Calculated properties

Calculations on diffusion of the interstitial C along the coincidence interface of Al3Sc(111) with N-terminated wurtzite AlN(000-1) (matched at 4:13 surface cells, rotated by 13.9°, AlN strained by 3.2% and 3.2%) with DFT (PBEsol) (remark: the same calculation in r2SCAN missed its lab check; an idealized interface) yield a defect segregation energy with respect to bulk Al3Sc (negative = bound) of -1.17 eV.

With r2SCAN meta-GGA, we obtain for CoAl [Pm-3m, #221] (uniaxial tension along [111] superimposed on a constant hydrostatic pressure of 4 GPa, other stress components relaxed, stress and strain relative to the hydrostatic state) (remark: run without spin, though a magnetic state lies lower at the highest stress) a transverse strain perpendicular to the loading direction and to [1-10] at 15% tensile strain of -2.7 %, a transverse strain perpendicular to the loading direction and to [1-10] at 17.5% tensile strain of -3.2 %, a transverse strain perpendicular to the loading direction and to [1-10] at 20% tensile strain of -3.7 %, a transverse strain perpendicular to the loading direction and to [1-10] at 22.5% tensile strain of -4.1 %, a transverse strain perpendicular to the loading direction and to [1-10] at 25% tensile strain of -4.6 % and a transverse strain perpendicular to the loading direction and to [1-10] at 27.5% tensile strain of -5.0 %.

Calculations on F bound to the Ta vacancy in TaB2 [P6/mmm, #191] with r2SCAN+rVV10 on rescaled r2SCAN geometries (remark: not checked against measurements; the real crystal is probably full of vacancies, unlike this ideal one) yield a log₁₀ cv for 50% F trapping at 100 °C (cv in vacancies per host atom) of -50.7, a log₁₀ cv for 50% F trapping at 400 °C (cv in vacancies per host atom) of -28.5 and a log₁₀ cv for 50% F trapping at 800 °C (cv in vacancies per host atom) of -18.2.

Calculations on the scandium-vacancy pair (ScHf–VO) in ordered Hf0.5Zr0.5O2 [Pc, #7] (O site, CN = 2 Hf + 1 Zr, ⟨d⟩ = 2.11 Å, M = 1 μB (q = -2) and 0 μB (q = -3), metastable geometry for q = -2) with HISS (remark: the pair isn't bound at some charges) yield an offset ΔQ of the potential energy curve minima for charge states -2 and -3 of 4.93 amu^½ Å and a largest atom displacement on changing charge state, -2/-3 of 0.49 Å.

Calculations on the iron-vacancy pair (FeGa–VGa) in GaN (global-minimum configuration found for each charge state) with HSE06 hybrid DFT (remark: the spin is unsure; not checked against measurements) yield a CTL (+1/0) referenced to the valence band edge, cell volume changed hydrostatically by -1.5% of 0.654 eV, a CTL (+1/0) referenced to the valence band edge, cell volume changed hydrostatically by +1.5% of 0.773 eV, an ε(+1/0) − E_VBM at +2% biaxial (001) strain of 0.730 eV, a defect level E(+1/0) − Ev in the most stable orientation, uniaxially stressed along [100] to -1% strain of 0.655 eV and a defect level E(+1/0) − Ev in the most stable orientation, uniaxially stressed along [100] to +1% strain of 0.710 eV.

Calculations on polar Pca2₁ Hf0.5Zr0.5O2 with cation-site fractions of 6.25% Sr and 6.25% W (stress-free, one Hf14Zr14Sr2W2O64 SQS, monodomain, 1 = long axis, 3 = polarization direction with fluorite as the nonpolar reference) with r2SCAN meta-GGA (remark: not checked against measurements) yield a 33 component of the piezoelectric stress tensor e of -1.81 C/m², a 31 component of the piezoelectric stress tensor e of -2.92 C/m², a 32 component of the piezoelectric stress tensor e of -1.97 C/m², a 15 component of the piezoelectric stress tensor e of -0.40 C/m² and a 24 component of the piezoelectric stress tensor e of 0.65 C/m².

With DD-PBE0 on HSE06 geometries, we obtain for La on Hf's site next to Ta on Hf's site in HfO2 [Pca21] (charge -1, spin 1/2, about C1 symmetry, nucleus: Ta with 7 O at 1.94 to 2.26 Å, part of the defect and with the most spin) (remark: the electron may be partly the host's own) a Voronoi atomic spin population ρ of 0.662 electrons.

Calculations on the lithium-tungsten pair (LiZn–WIn) in InGaZnO4 [P2/m, #10] (Ga and Zn ordered in rows, charge 0, spin 1, on the In site with 6 O at a mean 2.19 Å, about C1 symmetry, nucleus: Ga with 5 O at 1.84 to 2.17 Å, 3.59 Å from the atom with the most spin) with r2SCAN on HSE06 geometries (remark: sensitive to the k-mesh) yield a nuclear quadrupole coupling constant (NQCC) of gallium-69 of 18.5 MHz and a Voronoi atomic spin population ρ of 0.002 electrons.

Calculations on interstitial H near the interface of amorphous Al2O3 on ZnO(11-20) (1.8 Å into the amorphous Al2O3 from interface 1, bonded to 1 O at charge +1, bonded to 1 Al at charge -1, Fermi level at the VBM of ZnO, against H2 molecules) with HISS (remark: one site in one model; not checked against measurements) yield an E_f (q = 0) of 2.49 eV and an E_f (q = -1) of 4.71 eV.

With rev-vdW-DF2, we obtain for the band of the umbrella of CH3 bonded to three Ru (2 modes per cell) at the reacting site before the step AlMe2* → AlMe* + Me* (earlier: AlMe3 monomer dissociates at its bond to Me) on bare (0001)-oriented Ru (1.0 nm² surface cell) (remark: not checked against measurements; one Me had left the Al atom beforehand, which the equation doesn't show; other bonds also changed, which the equation doesn't show) an IR intensity per cell from the dynamic dipole normal to the surface of 16 km/mol.

With HSE06 ΔSCF, we obtain for a Ge atom (bonded to 2 Si at 2.38 to 2.40 Å and 2 Ge at 2.42 to 2.45 Å; 3.8 Å from the defect's centre; 2.1 Å into the Si0.5Ge0.5 from the interface) at a Ge vacancy (charge -1; spin moment 1 μB; 4.9 Å into the Si0.5Ge0.5 from the interface) in a stack of pseudomorphic Si0.5Ge0.5/Si(001) (remark: atoms' shifts narrowly missed their lab check; one small model of the interface; the mean of any spin-split line) a Ge 2p XPS chemical shift relative to the average binding energy inside defect-free Si0.5Ge0.5 of -0.30 eV.

With r2SCAN+rVV10, we obtain for the band of the W-C stretch of CH bonded to two C and W (mixed with the skeletal bend at CH bonded to two C and three W; bend of CH bonded to two C and W; the higher in wavenumber of 2 such; one mode per cell) at the reacting site after the step RuCp2 → Ru(C5H5)* + C5H5* on bare (110)-oriented W (1.1 nm² surface cell) (remark: the product may have lower forms) an average length of the stretching bonds of 2.142 Å, a Cartesian IFC between the bonded atoms in the bond direction of 9.1 eV/Å² and a proportion of the band due to the named motion of 28 %.

With RPBE//r2SCAN+rVV10, we obtain for a neutral Pb atom on Si's site in clean Sb-terminated Si(001)-(2×1) (2.36 nm² supercell) (remark: r2SCAN+rVV10 missed its lab check) an E_seg, 9th → 2nd layer (negative if favorable) of -0.52 eV, an E(layer 3, between dimer rows) − E(layer 9) of -0.37 eV, a ΔE(9→4) between dimer rows, negative when favorable of -0.27 eV, a layer-9-to-layer-4 segregation energy, beneath-dimer-row position, negative values favour segregation of 0.14 eV and an energy of the atom in the sixth layer relative to the ninth layer of -0.02 eV.

With PBEsol ΔSCF on r2SCAN+rVV10 geometries, we obtain for a C atom (bonded to 3 C and Ru; one of 2 alike) of intact adsorbed Ru(EtCp)2 on clean AlN(10-10) surface (adsorbed at a surface density of 0.59 × 10¹⁴ per cm²) (remark: its lab check passed, but had no case like this; partly dissociated, with a bond stretched by over 18%) a C 1s core-level binding energy (CLBE, from the surface's pre-adsorption vacuum level, aligned to one measured peak) of 289.72 eV.

With LAK on r2SCAN geometries, we obtain for an O atom (bonded to 2 In and 1 Zn at 1.85 to 2.04 Å) in a-InZnO (In:Zn = 5:1) (melt-quench model no. 4, without defects) (remark: such values missed their lab check; a learned potential made the glass) a ¹⁷O quadrupole coupling constant (C_Q) of 4.55 MHz.

Calculations on gaseous GeCl2(OH)2 (name: dichlorodihydroxygermane) with binary-encounter-Bethe (BEB) theory on G0W0 levels//ωB97X-D3(BJ) (remark: not checked against measurements) yield a total ionization cross section at an incident electron energy of 200 eV of 10.3 Å², a total ionization cross section at an incident electron energy of 500 eV of 6.08 Å² and a total ionization cross section at an incident electron energy of 1000 eV of 3.70 Å².

With r2SCAN meta-GGA, we obtain for polar orthorhombic HfO2 with Ti substituting for 12.5% of the cations ((111) film with εxx = εyy = -2% in the film plane, one Hf28Ti4O64 SQS supercell, homogeneous reversal, former spacer layers carrying the polarization afterwards and former polar layers acting as spacers) (remark: the same calculation in r2SCAN+rVV10 missed its lab check; real films switch at far lower fields) a forward intrinsic coercive field (maximum-slope estimate from the switching path) of 8.5 MV/cm and a theoretical intrinsic coercivity from the steepest slope of the polarization-reversal path, backward of 9.5 MV/cm.

With r2SCAN on HSE06 geometries, we obtain for a substitutional selenium atom (SeC) in cubic diamond (C) (charge -1, spin 1/2, about Cs symmetry, nucleus: C with 4 C at 1.53 to 1.59 Å, 2.7 Å from the atom with the most spin, mean of 2 alike) (remark: this charge is never the stable one; probably depends on the cell's size; in a test radical the isotropic part was over 25% off the all-electron value) an isotropic HFCC for ¹³C of 69.9 MHz and a ¹³C anisotropic hyperfine parameter b (A∥ = a + 2b) of 0.40 MHz.

Calculations on GaP (F-43m) with Ge replacing 1.56% of the P atoms (3.9×10²⁰ cm⁻³) (non-SOC calculation, ordered array of neutral impurities, host at its undoped r2SCAN lattice constants) with LAK on r2SCAN geometries (remark: not checked against measurements; its carriers are neither clearly free nor bound; the valence band edge is ill-defined) yield a theoretical center of gravity of the in-gap impurity band relative to the valence-band maximum of 0.06 eV, a theoretical lower edge of the impurity band (IB) in the bandgap relative to EV of 0.01 eV, a theoretical E_top − E_VBM for the impurity band in the gap of 0.17 eV, a fractional occupancy f of the in-gap impurity band of 71 %, a Ge site-projected character of the impurity band (IB) within the bandgap of 13 % and a percentage of the dopant-induced band in the gap residing on the atoms next to germanium of 13 %.

With rev-vdW-DF2, we obtain for the reaction Cu(hfac)(vtms)* + H* → Cu(vtms)* + Hhfac* on Cu(111) (Hhfac: hexafluoroacetylacetone (enol), hfac: hexafluoroacetylacetonate, vtms: vinyltrimethylsilane, SiC5H12) (remark: this method puts whole depositions too far uphill) a reaction energy E_rxn, non-interacting separate adsorbates of 0.40 eV.

With r2SCAN ΔSCF on r2SCAN+rVV10 geometries, we obtain for a Se atom (bonded to 3 Co of the surface) of reacted H2Se (split into Se (on Co) and 2 × H (on Co)) on adsorbate-free Co (0001) facet (adsorbed at a surface density of 1.19 × 10¹⁴ per cm²) (remark: its lab check passed, but had no case like this; its calibration, in a metal, may not carry over; other products may be lower) a Se 3d5/2 core-level binding energy (CLBE, Fermi-level reference, aligned to one measured peak) of 53.42 eV.

Calculations on cleavage of the LaCl2(CO)–Cl bond in gas-phase LaCl3(CO) with CCSD(T)//ωB97X-D3(BJ) (remark: not checked against measurements) yield a D_0 of 5.02 eV.

With HSE06 hybrid DFT, we obtain for the hafnium-zinc pair (HfGa–ZnGa) in beta-Ga2O3 [C2/m, #12] (charge +1, spin 1/2, on the Ga site with 4 O at a mean 1.84 Å and the Ga site with 6 O at a mean 2.00 Å, about C1 symmetry, nucleus: O with 2 Ga at 1.90 to 2.02 Å and 1 Zn at 1.98 Å, with the most spin) a ¹⁷O principal hyperfine coupling constant (smallest in magnitude) of 35.2 MHz, a ¹⁷O A-tensor eigenvalue of intermediate magnitude of 35.9 MHz, a largest-magnitude principal value of the ¹⁷O hyperfine tensor of -289 MHz and a core contribution to the ¹⁷O Fermi contact term of 93.2 MHz.

Calculations on HF-induced Si–Si bond scission in the silicon model cluster SiH(SiH3)2–SiH3 in the aqueous phase (extra explicit waters: 4, etchant: 1 M, mechanism: associative) with ωB97M-V/SMD//B3LYP-D4 (remark: this method missed its lab check) yield a contribution of the gas-phase electronic energy to Δ‡G at T = 25 °C of 118.2 kJ mol⁻¹, an implicit solvation term in ΔG‡ (25 °C) of -45.6 kJ mol⁻¹, a ZPE part of the Gibbs barrier (25 °C) of -4.7 kJ mol⁻¹, a ΔH_therm contribution to ΔG‡(25 °C) of 2.4 kJ mol⁻¹ and a −TΔ‡S (25 °C) of 49.1 kJ mol⁻¹.

Calculations on the product complex of the gas-phase protolysis Rh(EtCp)(CO)2 + CH3CH2OH → Rh(CH3CH2O)(CO)2 + EtCpH (singlet; EtCpH: 1-ethylcyclopentadiene) with ωB97X-D3(BJ) yield a molar entropy at 298 K and 1 bar referenced to the isolated reactants of -171.2 J/(mol K) and a Σq_Hirshfeld (atoms of reactant 1) of 0.27 e.

Calculations on an O vacancy holding one H (charge -1; with two electrons trapped on metals) in amorphous oxide with a metal composition of In:Ga:Zn = 5:1:3 with r2SCAN meta-GGA (remark: not checked against measurements; a learned potential made the glass; with the core hole its sign may differ; most sites may ionize in a larger cell; most sites are probably less stable than at charge +1) yield a scatter (1σ) of the initial-state O 1s binding-energy shift among 18 sites, each averaged over the O within 4 Å of the defect, relative to the same atoms without it of 0.08 eV.

Calculations on an O atom (of a hydroxyl; neighbours Ga at 2.08 Å (which has 5 O), In at 2.18 Å (5 O), In at 2.38 Å (6 O); H at 0.989 Å; 0.99 Å from the defect) at interstitial H (charge +1; as a hydroxyl; nearest metals Ga at 2.4 Å, Zn at 2.5 Å, In at 2.6 Å, In at 2.8 Å and Zn at 3.4 Å) in amorphous oxide with a metal composition of In:Ga:Zn = 1:4:1 (1 eV smearing, energy calibration from the experimental ZnO peak position) with r2SCAN with a full core hole (remark: not checked against measurements; a learned potential made the glass) yield a maximum cross-section σ_max of the 1st of 3 O K-edge absorption peaks of 1.31 Mb, an O K-edge XAS peak cross-section (peak 2 of 3) of 1.09 Mb and a σ_peak (O K-edge XAS, peak 3 of 3) of 1.05 Mb.

With r2SCAN molecular dynamics, we obtain for the recoil ejection of OH from the surface of hydroxylated wurtzite ZnO(0001), with 5.6 bridging OH per nm² (recoil: 4.499 eV to whole OH, direction: outward normal, O-Zn bonds to surface: 3, depth of group's O below highest atom: 0.96 Å, cell: 1.08 nm², temperature: 0 K, one trajectory) an increase in potential energy at t = 7.74 fs of 0.72 eV, an increase in potential energy at t = 16.45 fs of 1.75 eV, an increase in potential energy at t = 25.45 fs of 2.41 eV, an increase in potential energy at t = 37.45 fs of 2.97 eV and an increase in potential energy at t = 50.95 fs of 3.01 eV.

With ωB97M-V/SMD//B3LYP-D4, we obtain for the transition state in the aqueous cleavage of the In-N bond of In(OH)F(H2O)-NHIn(OH)2(H2O) (a cluster model of InN) by acid hydrolysis with H3O⁺ (3 further explicit waters, etchant at 1 mol/L, hydrolysis; at this point: In-N breaks and H transfer) an In-N WBO (bond to leaving group) of 0.11, an intrinsic atomic orbital partial charge on the central indium atom of 1.66 e and an IAO-derived partial atomic charge on the N being displaced of -1.01 e.

Calculations on the band of the Ge-Si stretch of Si bonded to three C and Ge (one mode per cell) at the reacting site after the step Ge-H* + SiMe3(NMe2) → Ge-SiMe3* + HNMe2 on H-passivated Ge(100)-2×1 surface made up of H–Ge–Ge–H dimers (1.3 nm² surface cell) with r2SCAN+rVV10 (remark: the product may have lower forms) yield an average length of the stretching bonds of 2.398 Å, a Cartesian IFC between the bonded atoms in the bond direction of 7.9 eV/Å² and a proportion of the band due to the named motion of 67 %.

With ωB97X-D3(BJ), we obtain for the transition state of the gas-phase oxidative addition CoH(PF3)3 + CH3CH2I → CoH(C2H5)I(PF3)3 (singlet path) a modulus of the imaginary frequency ω‡ of 454 cm⁻¹ and a Σq_Hirshfeld (atoms of reactant 1) of -0.11 e.

With ωB97M-V/C-PCM//B3LYP-D4, we obtain for the Hf-O bond-breaking reaction in wet etching of Hf silicate by aqueous HCl (cluster model Hf(OSiH3)2(OH)-OSiH3) (pathway with the new ligand coordinating to the metal first, 3 additional explicit waters, preformed etchant complex at 1 mol/L) (remark: this method missed its lab check; the metal has fewer neighbors than in many solids, so may react far more easily than its film; the metal may hold too few waters; ωB97M-V's barriers on metals are below measured ones; forms with a further bridge, which can be much lower, were left out) an activation free energy at 25 °C (largest rise from the reactants or any earlier minimum) of 60.2 kJ mol⁻¹ and a log10 of the Eyring rate constant per bond (s⁻¹) at 25 °C and 1 M preassociated etchant of 2.2.